Relaxed structures from a DFT study of a neutral Al atom on In's site in clean InAs(001)-β2(2×4)

They can include metastable forms and reference structures, such as a clean host or a free molecule. Learned potentials proposed many of the starting structures, and made any amorphous part.

A slab (AlAs88H24In75), relaxed in r2SCAN+rVV10 with the first 56 atoms held:
188
Lattice="17.2042 0 0 0 17.2042 0 0 0 27.5" pbc="T T F"
H 0.987 0 6
H 3.314 0 6
H 7.615 0 6
H 9.589 0 6
H 11.916 0 6
H 16.217 0 6
H 3.314 4.301 6
H 5.288 4.301 6
H 7.615 4.301 6
H 11.916 4.301 6
H 13.89 4.301 6
H 16.217 4.301 6
H 0.987 8.602 6
H 3.314 8.602 6
H 7.615 8.602 6
H 9.589 8.602 6
H 11.916 8.602 6
H 16.217 8.602 6
H 3.314 12.903 6
H 5.288 12.903 6
H 7.615 12.903 6
H 11.916 12.903 6
H 13.89 12.903 6
H 16.217 12.903 6
As 2.15 0 6.994
As 6.452 0 6.994
As 10.753 0 6.994
As 15.054 0 6.994
As 2.15 4.301 6.994
As 6.452 4.301 6.994
As 10.753 4.301 6.994
As 15.054 4.301 6.994
As 2.15 8.602 6.994
As 6.452 8.602 6.994
As 10.753 8.602 6.994
As 15.054 8.602 6.994
As 2.15 12.903 6.994
As 6.452 12.903 6.994
As 10.753 12.903 6.994
As 15.054 12.903 6.994
In 2.15 2.15 8.514
In 6.452 2.15 8.514
In 10.753 2.15 8.514
In 15.054 2.15 8.514
In 2.15 6.452 8.514
In 6.452 6.452 8.514
In 10.753 6.452 8.514
In 15.054 6.452 8.514
In 2.15 10.753 8.514
In 6.452 10.753 8.514
In 10.753 10.753 8.514
In 15.054 10.753 8.514
In 2.15 15.054 8.514
In 6.452 15.054 8.514
In 10.753 15.054 8.514
In 15.054 15.054 8.514
As 4.318 2.101 10.049
As 12.927 2.094 10.043
As 0.022 2.168 10.043
As 0.023 6.426 10.029
As 8.622 6.419 10.025
As 4.325 6.504 10.024
As 12.924 6.509 10.028
As 4.318 10.707 10.049
As 12.926 10.702 10.043
As 0.022 10.775 10.043
As 8.632 10.781 10.05
As 0.024 15.028 10.03
As 8.622 15.021 10.026
As 4.325 15.105 10.025
As 12.923 15.111 10.029
As 8.632 2.176 10.05
In 4.353 4.317 11.493
In 12.972 4.308 11.478
In 0.058 8.594 11.549
In 8.678 8.585 11.536
In 4.352 12.921 11.498
In 12.97 12.913 11.485
In 8.678 17.185 11.54
In 0.12 4.304 11.567
In 8.741 4.314 11.582
In 4.417 8.589 11.621
In 13.036 8.598 11.632
In 0.123 12.908 11.574
In 8.742 12.918 11.586
In 0.061 17.193 11.554
In 4.418 17.189 11.625
In 13.032 17.197 11.636
As 6.523 4.295 12.999
As 15.124 4.327 13.004
As 6.523 12.9 13.005
As 15.125 12.932 13.008
As 2.249 4.348 13.075
As 10.89 4.346 13.075
As 2.221 8.559 13.093
As 6.569 8.602 13.121
As 10.829 8.557 13.092
As 10.887 12.95 13.085
As 2.252 12.951 13.085
As 2.224 17.162 13.101
As 6.569 17.199 13.127
As 10.826 17.161 13.101
As 15.17 8.576 13.156
As 15.169 17.167 13.156
In 2.287 2.174 14.527
In 10.792 2.173 14.526
In 15.139 2.205 14.548
In 2.282 10.767 14.525
In 10.797 10.766 14.525
In 6.538 2.193 14.58
In 6.539 6.402 14.566
In 6.538 10.796 14.582
In 15.14 10.815 14.558
In 6.539 15.002 14.579
In 2.146 6.432 14.692
In 10.935 6.431 14.691
In 15.141 6.383 14.65
In 2.151 15.038 14.705
In 10.93 15.036 14.705
In 15.141 14.981 14.664
As 0.137 2.213 15.989
As 12.941 2.191 15.992
As 0.139 10.825 15.998
As 12.939 10.803 16
As 4.399 2.232 16.098
As 8.68 2.244 16.096
As 4.383 6.375 16.083
As 8.698 6.364 16.081
As 4.394 10.82 16.095
As 8.685 10.832 16.093
As 4.388 14.98 16.106
As 8.694 14.969 16.104
As 0.009 6.412 16.291
As 13.071 6.415 16.292
As 0.013 15.01 16.304
As 13.068 15.013 16.306
In 8.721 8.593 17.45
In 4.362 0.005 17.473
In 8.721 0.005 17.457
In 4.362 8.593 17.465
In 13.29 0.143 17.587
In 17.001 0.152 17.571
In 13.293 8.746 17.58
In 16.998 8.754 17.565
In 13.185 4.148 17.738
In 17.103 4.155 17.75
In 4.477 4.315 17.747
In 4.452 12.899 17.746
In 8.61 4.315 17.756
In 13.174 12.75 17.766
In 17.114 12.757 17.777
In 8.635 12.899 17.756
As 6.546 0.06 18.89
As 6.546 8.524 18.89
As 2.11 8.602 18.902
As 10.967 8.602 18.897
As 2.114 17.202 18.91
As 10.962 17.201 18.905
As 2.237 4.266 19.239
As 10.852 4.265 19.243
As 15.15 0.883 19.319
As 15.15 9.476 19.319
As 2.248 12.871 19.291
As 10.841 12.871 19.294
As 15.141 3.377 19.373
As 15.141 11.97 19.386
As 6.541 12.899 19.422
As 6.541 4.431 19.474
In 2.919 6.573 20.321
In 10.165 6.573 20.321
In 2.897 1.984 20.4
In 10.187 1.983 20.401
In 2.922 10.561 20.415
In 10.163 10.561 20.415
In 2.894 15.2 20.391
In 10.191 15.199 20.391
Al 6.544 6.774 20.599
In 6.544 1.961 20.724
In 6.544 10.467 20.686
In 6.544 15.338 20.69
As 4.603 7.262 22.146
As 8.483 7.262 22.149
As 8.627 1.25 22.32
As 4.459 1.251 22.318
As 4.498 9.745 22.297
As 8.588 9.745 22.298
As 4.462 15.972 22.302
As 8.625 15.971 22.304

A slab (AlAs88H24In75), relaxed in r2SCAN+rVV10 with the first 56 atoms held:
188
Lattice="17.2042 0 0 0 17.2042 0 0 0 27.5" pbc="T T F"
H 0.987 0 6
H 3.314 0 6
H 7.615 0 6
H 9.589 0 6
H 11.916 0 6
H 16.217 0 6
H 3.314 4.301 6
H 5.288 4.301 6
H 7.615 4.301 6
H 11.916 4.301 6
H 13.89 4.301 6
H 16.217 4.301 6
H 0.987 8.602 6
H 3.314 8.602 6
H 7.615 8.602 6
H 9.589 8.602 6
H 11.916 8.602 6
H 16.217 8.602 6
H 3.314 12.903 6
H 5.288 12.903 6
H 7.615 12.903 6
H 11.916 12.903 6
H 13.89 12.903 6
H 16.217 12.903 6
As 2.15 0 6.994
As 6.452 0 6.994
As 10.753 0 6.994
As 15.054 0 6.994
As 2.15 4.301 6.994
As 6.452 4.301 6.994
As 10.753 4.301 6.994
As 15.054 4.301 6.994
As 2.15 8.602 6.994
As 6.452 8.602 6.994
As 10.753 8.602 6.994
As 15.054 8.602 6.994
As 2.15 12.903 6.994
As 6.452 12.903 6.994
As 10.753 12.903 6.994
As 15.054 12.903 6.994
In 2.15 2.15 8.514
In 6.452 2.15 8.514
In 10.753 2.15 8.514
In 15.054 2.15 8.514
In 2.15 6.452 8.514
In 6.452 6.452 8.514
In 10.753 6.452 8.514
In 15.054 6.452 8.514
In 2.15 10.753 8.514
In 6.452 10.753 8.514
In 10.753 10.753 8.514
In 15.054 10.753 8.514
In 2.15 15.054 8.514
In 6.452 15.054 8.514
In 10.753 15.054 8.514
In 15.054 15.054 8.514
As 4.317 2.099 10.049
As 12.927 2.096 10.043
As 0.022 2.168 10.043
As 0.023 6.426 10.029
As 8.622 6.419 10.025
As 4.325 6.503 10.025
As 12.925 6.51 10.027
As 4.318 10.708 10.049
As 12.927 10.703 10.043
As 0.022 10.776 10.043
As 8.632 10.781 10.05
As 0.022 15.028 10.03
As 8.622 15.021 10.026
As 4.326 15.105 10.027
As 12.925 15.112 10.029
As 8.631 2.175 10.05
In 4.35 4.315 11.493
In 12.975 4.31 11.479
In 0.058 8.594 11.549
In 8.678 8.584 11.536
In 4.356 12.921 11.501
In 12.976 12.914 11.485
In 8.679 17.184 11.541
In 0.12 4.303 11.566
In 8.74 4.314 11.582
In 4.416 8.59 11.62
In 13.039 8.598 11.63
In 0.118 12.909 11.574
In 8.742 12.917 11.586
In 0.054 17.193 11.556
In 4.419 17.188 11.627
In 13.038 17.198 11.634
As 6.521 4.293 12.998
As 15.126 4.328 13.006
As 6.528 12.898 13.01
As 15.125 12.933 13.018
As 2.247 4.345 13.076
As 10.89 4.344 13.072
As 2.22 8.557 13.093
As 6.567 8.602 13.12
As 10.831 8.559 13.088
As 2.249 12.951 13.08
As 10.892 12.953 13.079
As 2.219 17.152 13.096
As 6.571 17.199 13.13
As 10.831 17.157 13.095
As 15.171 8.577 13.156
As 15.167 17.182 13.167
In 2.271 2.163 14.516
In 10.805 2.167 14.518
In 2.278 10.769 14.52
In 10.808 10.77 14.516
In 6.543 2.195 14.585
In 15.133 2.219 14.569
In 6.528 6.401 14.562
In 6.546 10.792 14.588
In 15.14 10.812 14.567
In 6.546 15.002 14.585
In 2.147 6.431 14.694
In 10.935 6.433 14.684
In 15.149 6.384 14.65
In 2.153 15.03 14.707
In 10.934 15.035 14.702
In 15.143 14.991 14.666
As 0.137 2.224 16.002
As 12.931 2.222 16.013
As 0.143 10.819 16.003
As 12.937 10.802 16.008
As 4.385 2.206 16.078
As 8.697 2.24 16.086
As 4.38 6.369 16.09
As 8.692 6.366 16.066
As 4.391 10.82 16.087
As 8.702 10.834 16.088
As 4.39 14.964 16.105
As 8.704 14.969 16.106
As 0.012 6.414 16.299
As 13.074 6.418 16.281
As 0.013 15.016 16.307
As 13.069 15.027 16.308
In 8.729 8.591 17.436
In 8.732 0.01 17.457
In 4.348 8.596 17.461
In 4.355 17.195 17.469
In 13.285 0.16 17.589
In 17.001 0.158 17.578
In 13.285 8.738 17.581
In 17.005 8.753 17.58
In 4.434 4.282 17.722
In 8.631 4.317 17.735
In 13.155 4.183 17.774
In 17.095 4.164 17.77
In 13.188 12.76 17.759
In 17.111 12.759 17.772
In 4.466 12.886 17.753
In 8.645 12.897 17.757
As 6.548 8.588 18.849
As 2.115 0 18.915
As 10.963 0.069 18.919
As 10.965 8.529 18.913
As 2.119 8.602 18.925
As 6.547 17.19 18.872
As 15.146 0.889 19.325
As 2.237 4.277 19.272
As 10.819 4.423 19.307
As 15.143 9.477 19.321
As 2.25 12.872 19.278
As 10.86 12.884 19.28
As 15.126 3.386 19.386
As 6.53 4.26 19.383
As 15.144 11.975 19.384
As 6.56 12.871 19.433
Al 10.188 6.654 20.227
In 2.902 1.981 20.414
In 10.177 2.074 20.417
In 2.921 6.588 20.38
In 2.927 10.577 20.424
In 10.21 10.556 20.403
In 2.897 15.194 20.385
In 10.216 15.232 20.376
In 6.582 6.663 20.641
In 6.541 1.869 20.703
In 6.581 10.441 20.709
In 6.559 15.298 20.7
As 8.779 7.216 22.1
As 4.468 1.219 22.322
As 8.623 1.25 22.319
As 4.521 7.314 22.281
As 8.673 9.698 22.288
As 4.504 9.798 22.32
As 4.466 15.941 22.301
As 8.648 15.971 22.298

A slab (AlAs88H24In75), relaxed in r2SCAN+rVV10 with the first 56 atoms held:
188
Lattice="17.2042 0 0 0 17.2042 0 0 0 27.5" pbc="T T F"
H 0.987 0 6
H 3.314 0 6
H 7.615 0 6
H 9.589 0 6
H 11.916 0 6
H 16.217 0 6
H 3.314 4.301 6
H 5.288 4.301 6
H 7.615 4.301 6
H 11.916 4.301 6
H 13.89 4.301 6
H 16.217 4.301 6
H 0.987 8.602 6
H 3.314 8.602 6
H 7.615 8.602 6
H 9.589 8.602 6
H 11.916 8.602 6
H 16.217 8.602 6
H 3.314 12.903 6
H 5.288 12.903 6
H 7.615 12.903 6
H 11.916 12.903 6
H 13.89 12.903 6
H 16.217 12.903 6
As 2.15 0 6.994
As 6.452 0 6.994
As 10.753 0 6.994
As 15.054 0 6.994
As 2.15 4.301 6.994
As 6.452 4.301 6.994
As 10.753 4.301 6.994
As 15.054 4.301 6.994
As 2.15 8.602 6.994
As 6.452 8.602 6.994
As 10.753 8.602 6.994
As 15.054 8.602 6.994
As 2.15 12.903 6.994
As 6.452 12.903 6.994
As 10.753 12.903 6.994
As 15.054 12.903 6.994
In 2.15 2.15 8.514
In 6.452 2.15 8.514
In 10.753 2.15 8.514
In 15.054 2.15 8.514
In 2.15 6.452 8.514
In 6.452 6.452 8.514
In 10.753 6.452 8.514
In 15.054 6.452 8.514
In 2.15 10.753 8.514
In 6.452 10.753 8.514
In 10.753 10.753 8.514
In 15.054 10.753 8.514
In 2.15 15.054 8.514
In 6.452 15.054 8.514
In 10.753 15.054 8.514
In 15.054 15.054 8.514
As 12.928 2.097 10.044
As 0.021 2.171 10.045
As 0.023 6.424 10.029
As 8.622 6.416 10.025
As 4.325 6.501 10.024
As 12.925 6.507 10.028
As 4.318 10.705 10.049
As 12.927 10.7 10.043
As 0.022 10.773 10.043
As 8.632 10.778 10.05
As 0.023 15.032 10.028
As 8.622 15.023 10.025
As 4.324 15.109 10.024
As 12.925 15.112 10.027
As 4.319 2.104 10.051
As 8.632 2.176 10.051
In 4.356 4.318 11.501
In 12.976 4.31 11.484
In 0.057 8.59 11.55
In 8.677 8.581 11.536
In 4.349 12.923 11.493
In 12.974 12.914 11.48
In 8.679 17.185 11.541
In 0.118 4.306 11.573
In 8.742 4.313 11.586
In 4.414 8.585 11.621
In 13.038 8.595 11.63
In 0.119 12.911 11.567
In 8.74 12.917 11.582
In 0.055 17.196 11.555
In 4.42 17.191 11.626
In 13.038 17.198 11.634
As 6.527 4.297 13.011
As 15.125 4.332 13.017
As 6.521 12.904 12.997
As 15.126 12.935 13.007
As 10.892 4.344 13.079
As 2.249 4.35 13.078
As 2.219 8.556 13.094
As 6.566 8.593 13.12
As 10.83 8.551 13.088
As 2.246 12.955 13.076
As 10.89 12.952 13.073
As 2.22 17.165 13.095
As 6.571 17.2 13.13
As 10.831 17.155 13.096
As 15.17 8.573 13.157
As 15.167 17.172 13.166
In 2.281 2.172 14.524
In 10.805 2.164 14.521
In 2.271 10.772 14.515
In 10.805 10.767 14.505
In 6.545 2.192 14.589
In 15.14 2.21 14.564
In 6.545 6.403 14.583
In 6.526 10.795 14.565
In 15.147 10.816 14.553
In 6.544 15 14.58
In 2.151 6.433 14.7
In 10.937 6.43 14.696
In 15.143 6.389 14.666
In 2.145 15.04 14.695
In 10.936 15.031 14.7
In 15.136 14.98 14.67
As 0.142 2.225 16.001
As 12.939 2.192 16.007
As 0.139 10.825 16.002
As 12.943 10.802 15.983
As 4.394 2.23 16.092
As 8.699 2.225 16.093
As 4.386 6.376 16.099
As 8.707 6.362 16.1
As 4.383 10.827 16.077
As 8.683 10.831 16.054
As 4.381 14.988 16.091
As 8.703 14.955 16.1
As 0.015 6.418 16.304
As 13.068 6.417 16.306
As 0.011 15.017 16.302
As 13.063 15.001 16.315
In 8.725 8.612 17.435
In 4.357 0.007 17.468
In 4.346 8.607 17.46
In 8.735 17.192 17.457
In 13.288 0.136 17.593
In 17.005 0.157 17.574
In 13.283 8.758 17.577
In 17.005 8.76 17.58
In 4.432 12.907 17.724
In 8.625 12.873 17.736
In 13.185 4.15 17.758
In 17.113 4.164 17.772
In 4.466 4.304 17.751
In 8.646 4.292 17.755
In 13.151 12.728 17.771
In 17.093 12.765 17.772
As 6.546 8.616 18.849
As 2.117 0.021 18.914
As 6.549 0.015 18.872
As 2.119 8.625 18.925
As 10.958 8.689 18.911
As 10.968 17.153 18.92
As 15.152 0.879 19.323
As 2.251 4.299 19.277
As 10.86 4.284 19.279
As 15.142 9.477 19.321
As 10.808 12.747 19.307
As 2.236 12.893 19.274
As 15.146 3.375 19.384
As 6.56 4.305 19.431
As 15.129 11.974 19.386
As 6.526 12.916 19.386
Al 10.17 10.534 20.255
In 2.908 2 20.416
In 10.206 1.958 20.408
In 2.915 6.617 20.388
In 10.216 6.631 20.368
In 2.934 10.605 20.416
In 10.184 15.119 20.384
In 2.89 15.213 20.383
In 6.56 1.887 20.718
In 6.581 6.741 20.689
In 6.579 10.518 20.661
In 6.539 15.316 20.685
As 8.77 9.953 22.125
As 4.473 1.235 22.322
As 8.641 1.198 22.32
As 4.497 7.361 22.297
As 8.678 7.467 22.267
As 4.526 9.844 22.307
As 8.627 15.92 22.297
As 4.459 15.957 22.3

A slab (AlAs88H24In75), relaxed in r2SCAN+rVV10 with the first 56 atoms held:
188
Lattice="17.2042 0 0 0 17.2042 0 0 0 27.5" pbc="T T F"
H 0.987 0 6
H 3.314 0 6
H 7.615 0 6
H 9.589 0 6
H 11.916 0 6
H 16.217 0 6
H 3.314 4.301 6
H 5.288 4.301 6
H 7.615 4.301 6
H 11.916 4.301 6
H 13.89 4.301 6
H 16.217 4.301 6
H 0.987 8.602 6
H 3.314 8.602 6
H 7.615 8.602 6
H 9.589 8.602 6
H 11.916 8.602 6
H 16.217 8.602 6
H 3.314 12.903 6
H 5.288 12.903 6
H 7.615 12.903 6
H 11.916 12.903 6
H 13.89 12.903 6
H 16.217 12.903 6
As 2.15 0 6.994
As 6.452 0 6.994
As 10.753 0 6.994
As 15.054 0 6.994
As 2.15 4.301 6.994
As 6.452 4.301 6.994
As 10.753 4.301 6.994
As 15.054 4.301 6.994
As 2.15 8.602 6.994
As 6.452 8.602 6.994
As 10.753 8.602 6.994
As 15.054 8.602 6.994
As 2.15 12.903 6.994
As 6.452 12.903 6.994
As 10.753 12.903 6.994
As 15.054 12.903 6.994
In 2.15 2.15 8.514
In 6.452 2.15 8.514
In 10.753 2.15 8.514
In 15.054 2.15 8.514
In 2.15 6.452 8.514
In 6.452 6.452 8.514
In 10.753 6.452 8.514
In 15.054 6.452 8.514
In 2.15 10.753 8.514
In 6.452 10.753 8.514
In 10.753 10.753 8.514
In 15.054 10.753 8.514
In 2.15 15.054 8.514
In 6.452 15.054 8.514
In 10.753 15.054 8.514
In 15.054 15.054 8.514
As 12.926 2.104 10.047
As 0.023 2.172 10.043
As 0.023 6.427 10.028
As 8.622 6.418 10.023
As 4.324 6.501 10.023
As 12.924 6.508 10.027
As 4.317 10.707 10.048
As 12.927 10.701 10.042
As 0.022 10.772 10.042
As 8.632 10.78 10.048
As 0.023 15.028 10.028
As 8.623 15.02 10.025
As 4.326 15.1 10.028
As 12.923 15.105 10.032
As 4.319 2.108 10.052
As 8.632 2.179 10.051
In 4.359 4.323 11.505
In 12.966 4.318 11.493
In 0.058 8.592 11.55
In 8.678 8.583 11.533
In 4.358 12.915 11.505
In 12.965 12.906 11.493
In 0.06 17.194 11.549
In 8.68 17.186 11.535
In 0.121 4.307 11.569
In 8.743 4.316 11.586
In 4.413 8.587 11.617
In 13.037 8.596 11.628
In 0.121 12.907 11.568
In 8.742 12.916 11.584
In 4.419 17.189 11.62
In 13.038 17.198 11.627
As 6.532 4.31 13.014
As 15.126 4.333 13.009
As 6.532 12.888 13.012
As 15.126 12.933 13.007
As 2.25 4.351 13.079
As 10.88 4.365 13.094
As 2.22 8.556 13.092
As 6.564 8.598 13.112
As 10.831 8.555 13.083
As 2.248 12.947 13.08
As 10.879 12.931 13.093
As 2.222 17.157 13.091
As 6.571 17.201 13.121
As 10.832 17.157 13.089
As 15.17 8.573 13.154
As 15.172 17.176 13.153
In 2.279 2.166 14.515
In 10.805 2.168 14.511
In 10.777 10.746 14.538
In 2.275 10.765 14.522
In 6.543 2.194 14.575
In 15.144 2.211 14.553
In 6.555 6.418 14.587
In 6.552 10.779 14.588
In 15.141 10.812 14.552
In 6.543 15.002 14.57
In 2.15 6.436 14.7
In 15.14 6.388 14.658
In 10.909 6.455 14.717
In 2.149 15.034 14.697
In 10.934 15.032 14.69
In 15.146 14.989 14.654
As 0.142 2.218 15.994
As 12.944 2.199 15.991
As 0.136 10.816 15.999
As 12.938 10.806 15.985
As 4.393 2.218 16.078
As 8.694 2.245 16.075
As 4.39 6.375 16.092
As 8.679 10.707 16.135
As 4.394 10.823 16.079
As 4.388 14.978 16.09
As 8.7 14.953 16.087
As 8.686 6.493 16.151
As 0.011 6.412 16.299
As 13.066 6.418 16.294
As 0.013 15.013 16.299
As 13.072 15.021 16.291
In 8.732 0 17.44
Al 8.692 8.604 17.425
In 4.358 -0.001 17.462
In 4.404 8.603 17.461
In 13.293 0.148 17.578
In 17.005 0.153 17.57
In 13.24 8.753 17.579
In 16.993 8.751 17.577
In 13.188 4.154 17.743
In 4.46 4.292 17.728
In 8.644 4.334 17.714
In 13.186 12.757 17.741
In 4.457 12.899 17.73
In 8.642 12.858 17.713
In 17.108 4.158 17.763
In 17.1 12.757 17.765
As 10.805 8.618 18.737
As 6.663 8.604 18.785
As 2.118 0.011 18.909
As 6.551 0.001 18.862
As 10.966 0.012 18.894
As 2.137 8.616 18.889
As 10.852 4.29 19.246
As 10.851 12.885 19.245
As 15.151 0.879 19.317
As 2.249 4.283 19.261
As 15.118 9.469 19.315
As 2.245 12.889 19.26
As 15.142 3.375 19.376
As 6.56 4.286 19.393
As 15.132 11.968 19.378
As 6.558 12.892 19.393
In 10.181 6.622 20.311
In 10.168 10.578 20.349
In 2.911 1.99 20.409
In 10.19 1.996 20.397
In 2.917 6.604 20.351
In 2.929 10.594 20.388
In 2.898 15.205 20.376
In 10.2 15.2 20.362
In 6.606 6.713 20.634
In 6.559 1.881 20.699
In 6.604 10.472 20.653
In 6.559 15.305 20.681
As 4.525 7.344 22.237
As 4.48 1.226 22.312
As 8.637 1.226 22.312
As 8.673 7.347 22.28
As 4.532 9.822 22.261
As 8.665 9.825 22.305
As 4.473 15.947 22.288
As 8.644 15.947 22.289

A slab (AlAs88H24In75), relaxed in r2SCAN+rVV10 with the first 56 atoms held:
188
Lattice="17.2042 0 0 0 17.2042 0 0 0 27.5" pbc="T T F"
H 0.987 0 6
H 3.314 0 6
H 7.615 0 6
H 9.589 0 6
H 11.916 0 6
H 16.217 0 6
H 3.314 4.301 6
H 5.288 4.301 6
H 7.615 4.301 6
H 11.916 4.301 6
H 13.89 4.301 6
H 16.217 4.301 6
H 0.987 8.602 6
H 3.314 8.602 6
H 7.615 8.602 6
H 9.589 8.602 6
H 11.916 8.602 6
H 16.217 8.602 6
H 3.314 12.903 6
H 5.288 12.903 6
H 7.615 12.903 6
H 11.916 12.903 6
H 13.89 12.903 6
H 16.217 12.903 6
As 2.15 0 6.994
As 6.452 0 6.994
As 10.753 0 6.994
As 15.054 0 6.994
As 2.15 4.301 6.994
As 6.452 4.301 6.994
As 10.753 4.301 6.994
As 15.054 4.301 6.994
As 2.15 8.602 6.994
As 6.452 8.602 6.994
As 10.753 8.602 6.994
As 15.054 8.602 6.994
As 2.15 12.903 6.994
As 6.452 12.903 6.994
As 10.753 12.903 6.994
As 15.054 12.903 6.994
In 2.15 2.15 8.514
In 6.452 2.15 8.514
In 10.753 2.15 8.514
In 15.054 2.15 8.514
In 2.15 6.452 8.514
In 6.452 6.452 8.514
In 10.753 6.452 8.514
In 15.054 6.452 8.514
In 2.15 10.753 8.514
In 6.452 10.753 8.514
In 10.753 10.753 8.514
In 15.054 10.753 8.514
In 2.15 15.054 8.514
In 6.452 15.054 8.514
In 10.753 15.054 8.514
In 15.054 15.054 8.514
As 4.318 2.102 10.049
As 12.926 2.097 10.043
As 0.022 2.17 10.041
As 8.632 2.175 10.049
As 0.023 6.427 10.027
As 8.622 6.42 10.024
As 4.325 6.504 10.025
As 12.924 6.51 10.028
As 12.925 10.695 10.046
As 0.022 10.775 10.041
As 0.023 15.027 10.026
As 8.622 15.022 10.025
As 4.326 15.11 10.027
As 12.923 15.117 10.031
As 4.319 10.701 10.052
As 8.632 10.777 10.051
In 4.352 4.318 11.494
In 12.97 4.31 11.48
In 0.058 8.594 11.547
In 8.679 8.582 11.54
In 4.354 12.921 11.493
In 12.973 12.913 11.477
In 0.057 17.192 11.546
In 8.678 17.185 11.539
In 13.026 -0.001 11.642
In 0.12 4.306 11.565
In 8.74 4.314 11.579
In 4.426 8.582 11.63
In 13.028 8.591 11.642
In 0.122 12.908 11.568
In 8.743 12.916 11.582
In 4.425 17.194 11.631
As 6.524 4.296 12.998
As 15.125 4.332 13.002
As 6.525 12.898 13
As 15.126 12.934 13.003
As 6.577 0.005 13.136
As 2.247 4.349 13.074
As 10.885 4.348 13.075
As 10.82 8.54 13.109
As 2.22 8.559 13.089
As 6.578 8.586 13.137
As 10.891 12.95 13.075
As 2.25 12.953 13.075
As 2.219 17.154 13.09
As 10.818 17.172 13.109
As 15.17 8.577 13.154
As 15.17 17.172 13.153
In 2.273 2.165 14.51
In 10.773 2.185 14.539
In 15.14 2.211 14.545
In 2.28 10.772 14.515
In 10.803 10.767 14.514
In 6.553 2.206 14.593
In 6.557 6.384 14.59
In 15.14 6.387 14.65
In 6.542 10.794 14.578
In 15.144 10.818 14.554
In 6.542 15.001 14.573
In 2.145 6.435 14.69
In 10.907 6.413 14.719
In 2.148 15.033 14.699
In 10.933 15.034 14.695
In 15.146 14.984 14.656
As 0.136 2.223 15.99
As 12.938 2.194 15.979
As 0.143 10.829 15.995
As 12.943 10.807 15.991
As 4.386 2.211 16.069
As 8.68 2.329 16.146
As 4.383 6.379 16.08
As 4.391 10.827 16.081
As 8.694 10.819 16.08
As 4.386 14.969 16.094
As 8.698 14.976 16.092
As 8.687 6.26 16.16
As 0.009 6.418 16.29
As 13.068 6.419 16.287
As 0.013 15.017 16.301
As 13.073 15.016 16.294
In 8.728 0.029 17.43
In 8.731 8.568 17.429
In 4.355 8.603 17.454
In 4.352 17.199 17.456
In 13.294 0.148 17.571
In 17 0.16 17.57
In 13.296 8.75 17.571
In 17.004 8.76 17.566
In 13.147 4.151 17.73
In 4.485 4.293 17.704
Al 8.633 4.291 17.687
In 4.458 12.895 17.743
In 8.639 12.895 17.743
In 17.101 4.165 17.754
In 13.183 12.756 17.752
In 17.116 12.764 17.771
As 2.114 0.007 18.907
As 10.965 0.002 18.88
As 2.118 8.613 18.905
As 6.552 8.619 18.851
As 10.967 8.614 18.88
As 6.55 17.185 18.852
As 10.708 4.279 19.095
As 2.265 4.282 19.232
As 15.143 0.895 19.313
As 6.665 4.286 19.269
As 15.151 9.482 19.314
As 2.252 12.885 19.284
As 10.851 12.884 19.271
As 15.118 3.389 19.365
As 15.144 11.976 19.379
As 6.55 12.888 19.423
In 10.154 2.001 20.336
In 10.17 6.583 20.304
In 2.916 1.996 20.385
In 2.901 6.591 20.352
In 2.921 10.581 20.413
In 10.191 10.58 20.402
In 2.906 15.211 20.384
In 10.203 15.208 20.372
In 6.574 1.905 20.638
In 6.574 6.675 20.617
In 6.566 10.473 20.711
In 6.564 15.309 20.693
As 4.505 1.264 22.28
As 8.634 1.255 22.283
As 4.498 7.298 22.254
As 8.642 7.306 22.257
As 4.49 9.782 22.308
As 8.644 9.787 22.313
As 4.482 15.985 22.288
As 8.649 15.977 22.292
